decomposition of surface-bound CH₂CHCCH₂ to surface-bound CH₂CCHCH and hydrogen adatom on Ir(111); rev-vdW-DF2 (remark: this method missed its lab check); activation barrier from the adsorbed reactant: 0.64 eV
reaction Ru(acac)2(CO)2* → Ru(CH3C(O)CHC(CH2)O)(acac)(CO)2* + H* on Ru(0001) precovered with 15.7 Si per nm², 1.59 nm² cell, acac: acetylacetonate; rev-vdW-DF2 (remark: this method missed its lab check on clean surfaces' barriers; the search may have missed a lower arrangement of the layer; the barrier may be too low, as DFT didn't follow the whole path); activation barrier from the adsorbed reactant: 0.61 eV; energy of the transition state relative to the gas-phase reactant: -0.25 eV